Calculations on the reaction N2H4(g) → NH2* + NH2* (dissociative adsorption; NH2 goes to the In rest atom and NH2 to the In adatom) at an adatom and the nearest rest atom (bare In and bare In) on bare InN(0001)-2×2 surface with In adatoms (surface supercell of 1.30 nm²) with rev-vdW-DF2//r2SCAN+rVV10 (remark: r2SCAN+rVV10 missed its lab check on barriers; a structure isn't fully relaxed) yield a barrier height referenced to the adsorbed state of 1.03 eV and an energy barrier of the reverse step of 2.41 eV.
With r2SCAN+rVV10 with spin–orbit coupling, we obtain for neighbouring Mg_B + V_N pair in unsupported monolayer h-BN (remark: such values missed their lab check) a (+/0) thermodynamic transition level above the valence band edge of -0.35 eV, an ε(+1/0) − E_vac of -6.39 eV, a (0/-) thermodynamic transition level above the valence band edge of 3.86 eV and an ε(0/-1) − E_vac of -2.18 eV.
Calculations on a Si atom (in Cl3Si; bonded to 3 Cl, and to O of the surface) of reacted SiHCl3 (split into Cl3HOSi (with OH from the slab, with no bond to the surface) and H (on Si)) on (OH + H)/Si₀.₅Ge₀.₅(100) (Si–OH and Ge–H on each dimer, alternate sides of the row) (adsorbed at an areal density of 0.82/nm²) with PBEsol ΔSCF on r2SCAN+rVV10 geometries (remark: its lab check passed, but had no case like this; one random arrangement of the alloy; other products may be lower) yield a BE(Si 2p3/2) relative to E_vac of the surface prior to adsorption (single-line experimental calibration) of 107.94 eV and a Si 2p3/2 relative binding energy (substrate line set to zero) of 4.18 eV.
Calculations on a Zn atom (bonded to 5 O at 2.01 to 2.47 Å) in a-Ga-Zn-O (cation ratio Ga:Zn = 1:5) (defect-free quenched configuration #6) with r2SCAN (remark: such values missed their lab check; a learned potential made the glass) yield a nuclear quadrupole coupling constant C_Q of ⁶⁷Zn of -16.2 MHz and a η_Q of 0.29.
Calculations on a free-standing HfO₂ slab (parent phase: tetragonal P42/nmc, orientation: (101), cation layers: 6) (indexing cell: 3.6 × 3.6 × 5.2 Å, surfaces: bare, defects per 45 Å² cell: 2 In_Hf and 1 V_O, dopant position: outermost cation layer) with LDA on r2SCAN+rVV10 geometries (remark: the same calculation in r2SCAN+rVV10 missed its lab check; includes the doped film's leaving its phase; the doped film is only metastable with the dopants in the middle; includes a rearrangement of a face with the dopants in the middle) yield an energy change on moving In from the film's middle to the site, negative if favorable of -0.978 eV per In.
With RPBE on rescaled r2SCAN geometries, we obtain for an additional O atom in a-W₆₄B₂₀N₁₆ (one supercell, highest-energy transition state of the easiest percolating path, with W atoms at 1.97, 2.03 and 2.18 Å, ZPE not included) (remark: not checked against measurements; a most stable site has a host atom moved to another place, and a lower one may have been missed; an unconverged hop may be higher; for H in metallic glasses such barriers are mostly above the measured ones; a learned potential made the glass) a diffusion energy barrier of 1.97 eV.
With rev-vdW-DF2, we obtain for the decomposition of Si₃H₈* to SiH₃SiHSiH₃* + H* over silicon-terminated TaSi₂(101̄2) with preadsorbed bromine (7.9 atoms/nm²) (A = 1.53 nm²) (remark: this method missed its lab check on clean surfaces' barriers; the surface itself rearranges; an adsorbed state may be short-lived; it may split as it lands; the layer has a lower arrangement that the search missed; the layer rearranges into a higher form than its reference, and a lower one may exist; may include a further rebuilding of the surface; only an estimate, as no saddle converged) an E_TS − E_IS, with the adsorbed reactant as initial state of 1.82 eV.
Calculations on CHCHCHCH adsorbed on the Hf/N termination of HfN(100) with r2SCAN+rVV10//rev-vdW-DF2 (remark: the same calculation in rev-vdW-DF2 missed its lab check) yield a formation energy with CH₄(g) and H₂(g) as reference states of 4.18 eV.
With r2SCAN+rVV10, we obtain for a surface Mo atom (bonded to 10 Mo, and to O of the adsorbate; 0.1 Å above the adsorbate-free surface's top heavy atom) beside intact adsorbed COS on pristine Mo(110) (adsorbed at an areal density of 0.89/nm²) (remark: partly dissociated, with a bond stretched by over 18%; at best metastable, as a reacted form is lower) a min. Mo-Mo bond distance of 2.61 Å, a maximum bond distance r_max(Mo–Mo) of 3.22 Å and a Mo–O bond length to the adsorbate of 2.13 Å.
Calculations on the reaction acac* → CH3CCHC(CH3)O* + O* on Al/Cu-terminated η2-CuAl(001) (axes b < c < a) (acac: acetylacetonate) with RPBE//rev-vdW-DF2 yield an E_TS − E_IS, with the adsorbed reactant as initial state of 0.64 eV.
Calculations on the gas-phase ligand exchange Ir(acac)(cod) + SiH(CH3)3 → IrH(cod) + Si(CH3)3(OC(CH3)(CHC(CH3)(O))) (acac: acetylacetonate, cod: 1,5-cyclooctadiene) with PBE0-D3(BJ)//ωB97X-D3(BJ) (remark: not checked against measurements; one step's saddle wasn't found in DFT) yield an enthalpy of the singlet transition state for step 2 of 2 relative to the separated reactants at 298 K of 96.8 kJ/mol.
Calculations on the gas-phase protonolysis MoO₂F₂ + HN(CH₃)₂ → MoO₂(N(CH₃)₂)F + HF with ωB97M-V//ωB97X-D3(BJ) yield an Eckart transmission coefficient for the highest-energy transition state at 100 °C of 1, an Eckart transmission coefficient for the highest-energy transition state at 200 °C of 1, an Eckart transmission coefficient for the highest-energy transition state at 300 °C of 1 and an Eckart transmission coefficient for the highest-energy transition state at 400 °C of 1.
Calculations on the recoil ejection of AlCl from the surface of Cl/Al(111) at a coverage of 14.5 atoms/nm² (kick along the outward normal to the group fragment of 1 Al and 1 Cl as a whole with ligands that it shared with its neighbours, which has 8 Al-Al and 1 Cl-Al bonds to the surface and whose Al lies 5.68 Å below the highest atom, 0.83 nm² cell at 0 K) with PBEsol on r2SCAN geometries (remark: the same calculation in r2SCAN missed its lab check on differences between elements' cohesive energies) yield a frozen-atom removal energy (to take neutral fragment of 1 Al and 1 Cl far away with every atom frozen) of 4.92 eV.
With r2SCAN, we obtain for an O atom (bonded to 2 In, 1 Ga and 1 Zn at 1.97 to 2.21 Å) in amorphous In-Ga-Zn-O (In:Ga:Zn = 3:1:1) (defect-free quenched configuration #8) (remark: such values missed their lab check; a learned potential made the glass) a ¹⁷O quadrupolar coupling constant C_Q of -2.35 MHz and a η_Q of 0.72.
Calculations on one Ne atom on free-standing monolayer 1H-WS2 with a vacancy of one W and three of its S neighbours (cut from the upper face) with transition-state theory on RPBE-D3(0) on r2SCAN+rVV10 geometries (remark: not checked against measurements; the defect has reconstructed, with an atom moved to another site; rough, by a factor of ten or more; no tunnelling) yield a base-10 logarithm of the membrane-crossing rate per opening in s⁻¹ from the gas phase at 1 bar and 25 °C of -39.6 and a base-10 logarithm of the membrane-crossing rate per opening in s⁻¹ from the gas phase at 1 bar and 400 °C of -14.0.
Calculations on Zr on Y's site next to a vacancy of Y in cubic Y2O3 (Ia-3) (charge -1, spin 1/2, on the Y site with 6 O at a mean 2.28 Å and the Y site with 6 O at a mean 2.28 Å, about C1 symmetry) with HSE06 (remark: this charge is never the stable one) yield a net spin magnetization summed over all O sites of 1.02 electrons, a net spin magnetization summed over all Y sites of -0.02 electrons and a net spin magnetization summed over all Zr sites of 0.00 electrons.
Calculations on the Tiᵢ defect in trigonal LiNbO₃ with HSE06 (remark: a lower state may be missing; less sure for a partly filled d or f shell; the host's gap is unsure; the guest may have taken a host atom's site; this method missed its lab check) yield a (3+/2+) thermodynamic transition level below the conduction band edge of 0.82 eV.
Calculations on one H2 molecule in glassy As₂Se₃ (most favorable site in one cell, center to nearest glass atom 3.09 Å before insertion, shortest contact after insertion 2.98 Å for H–Se) with r2SCAN on r2SCAN+rVV10 geometries (remark: not checked against measurements; a learned potential made the glass) yield a solution energy E_sol (gas-phase reference, negative = bound) of -0.01 eV.
Calculations on a Ge2O≡Si• center near the interface of HfO₂/SiO₂ with Si₀.₇₅Ge₀.₂₅(001) coherently strained to Si (0.4 Å into the Si0.75Ge0.25 from interface 4, the lower (001) face of Si0.75Ge0.25 against SiO2, total charge 0, reaction: Si• + HF → Si-F + H) with HSE06 + transition-state theory with a kT/h prefactor (remark: one path at one site in one model; the released atom ends up bonded, not free; an end point may not be fully relaxed; more than one step, with one saddle converged; not checked against measurements) yield a base-10 logarithm of the reverse rate constant (s⁻¹) including zero-point energy at 125 °C of -19.3 and a base-10 logarithm of the reverse rate constant (s⁻¹) including zero-point energy at 400 °C of -5.9.
Calculations on an O atom (neighbours Zn at 1.95 Å (which has 4 O), Ga at 2.15 Å (5 O), In at 2.18 Å (6 O), In at 2.24 Å (6 O); 3.5 Å from the defect) at an O vacancy (charge 0; the missing O was bonded to 2 Ga and 1 Zn; nearest metals Ga at 1.3 Å, Zn at 1.9 Å, Ga at 2.7 Å, Zn at 2.8 Å and In at 3.4 Å) in amorphous In-Ga-Zn oxide (In:Ga:Zn = 2:1:2) with LAK on r2SCAN geometries (remark: such values missed their lab check; a learned potential made the glass; includes a lasting rearrangement of the glass) yield a ¹⁷O quadrupolar coupling constant C_Q of -1.96 MHz and a η_Q of 0.73.
Calculations on the removal of one surface atom as SiF4(g) on rearranged form of amorphous Si3N4 with F and NH, after adsorbing 3.4 HF per nm² (1.16 nm² cell) with r2SCAN+rVV10 (remark: not checked against measurements; a rebuilt layer, which a real surface needn't reach; an upper bound; one patch of a glass that a learned potential made) yield an energy of removal at the most favourable site found, using surface ligands where any are needed of 3.91 eV.
Calculations on a nearest-neighbor Si_Zr–C_O pair in monoclinic ZrO₂ (P2₁/c, monoclinic) (charge +1, spin 1/2, on the O site with 4 Zr at a mean 2.21 Å, about C1 symmetry, nucleus: C with 1 O at 1.43 Å, 1 Si at 1.86 Å and 2 Zr at 2.38 to 2.79 Å, part of the defect and with the most spin) with PBEsol on HSE06 geometries (remark: this charge is never the stable one) yield an isotropic ¹³C hyperfine coupling constant of 77.5 MHz, a dipolar ¹³C hyperfine coupling constant T (A∥ = a_iso + 2T) of 61.2 MHz and a N↑ − N↓ in the atom's Voronoi cell of 0.665 electrons.
Calculations on the reaction Zr-O + H2 → Zr-H + H-O of one molecule with one Zr-O bond in glassy Zr₂Al₂O₇ (single reaction site picked for a low TS: breaking bond 2.23 Å, first shell of attacked Zr 7 O, first shell of leaving O 3 Zr, angles to the bond at leaving atom 87° and 146°) with r2SCAN+rVV10 (remark: a learned potential made the glass; other bonds change too) yield a zero-point contribution to the precursor-state energy (referenced to the gas-phase molecule and pristine glass) of 0.20 eV, a zero-point vibrational energy (ZPVE) correction to the saddle-point energy relative to the free molecule and the gas-free glass of 0.13 eV and a zero-point energy correction to the reaction energy (relative to the free gas and the empty glass) of 0.24 eV.
With optB88-vdW//rev-vdW-DF2, we obtain for the reaction SiH3N(CH3)2* → N(CH3)2* + SiH3* on Si-terminated NiSi2(111) precovered with 3.5 N(CH3)2 per nm² (A = 1.15 nm²) (remark: the same calculation in rev-vdW-DF2 missed its lab check on clean surfaces' barriers; the layer rearranges into a higher form than its reference, and a lower one may exist; it binds differently on the clean surface; the clean surface's value is doubtful) a transition-state energy relative to that on the clean surface, both referenced to the gas phase of 1.44 eV.